According to r2SCAN meta-GGA, the (100) CaAuGa surface [No. 62] has a surface energy of 1.01 J/m2.
According to r2SCAN meta-GGA, the (100) surface of YAlSe3 [Pm] (remark: may be polar) has a surface energy of 0.35 J/m2.
At the r2SCAN meta-GGA level, the (11-3) Sr₂TbRuO₆ surface [No. 14] shows a surface energy of 1.26 J/m2.
At the r2SCAN meta-GGA level, the (001) Zr₃Ru surface [No. 63] (remark: perhaps lowered by a distortion) shows a surface energy of 1.66 J/m2.
According to r2SCAN meta-GGA, the (113) Ti₂AlSi₃ surface [No. 38] has a surface energy of 1.72 J/m2.
At the r2SCAN meta-GGA level, the (120) RbGeB₃O₇ surface [No. 33] (remark: perhaps lowered by a distortion) shows a surface energy of 0.45 J/m2.
At the r²SCAN+U level, the (100) spinel Ni₂GeO₄ surface (remark: may be polar) shows a surface energy of 1.70 J/m2.
At the r2SCAN meta-GGA level, the (10-10) Y₃PdAl₃Si₂ surface [No. 189] shows a surface energy of 1.25 J/m2.
At the r2SCAN meta-GGA level, the (010) LaMoO₄ surface [No. 14] shows a surface energy of 0.74 J/m2.
At the r2SCAN meta-GGA level, the (130) Tl₂In surface [No. 65] shows a surface energy of 0.33 J/m2.
At the r2SCAN meta-GGA level, the (01-12) beta-TeO₃ surface shows a surface energy of 1.36 J/m2.
At the r2SCAN meta-GGA level, the (11-1) surface of Cu2Ga2Se3S [C2] shows a surface energy of 0.44 J/m2.
According to r²SCAN+rVV10, the (201) Ag₄SnSe₄ surface [No. 63] (remark: perhaps lowered by a distortion) has a surface energy of 0.41 J/m2.
According to r2SCAN meta-GGA, the (21-31) surface of LaMg3Ga2 [P6/mmm] has a surface energy of 0.89 J/m2.
At the r2SCAN meta-GGA level, the (061) TaWB surface [No. 63] shows a surface energy of 3.67 J/m2.
At the r²SCAN+rVV10 level, the (111) Bi₂GeO₅ surface [No. 36] shows a surface energy of 1.07 J/m2.
At the r2SCAN meta-GGA level, the (111) FeSi-type CrSi surface shows a surface energy of 2.09 J/m2.
At the DFT (PBEsol) level, the (001) Ta₄N₅ surface [No. 87] shows a surface energy of 1.60 J/m2.
According to r2SCAN meta-GGA, the (013) surface of La3Al2 [Imm2] has a surface energy of 0.94 J/m2.
According to r2SCAN meta-GGA, the (10-11) NdPtIn surface [No. 189] has a surface energy of 1.20 J/m2.
According to r2SCAN meta-GGA, the (110) Fe₄CoGe surface [No. 123] has a surface energy of 1.69 J/m2.
According to r2SCAN meta-GGA, the (110) surface of CaNb2O(P4O13)(P2O7) [C2/m] has a surface energy of 0.70 J/m2.
At the r2SCAN meta-GGA level, the (011) surface of HfZrO [P21/c] shows a surface energy of 1.80 J/m2.
According to r2SCAN meta-GGA, the (110) Fe₂NiB surface [No. 62] has a surface energy of 2.58 J/m2.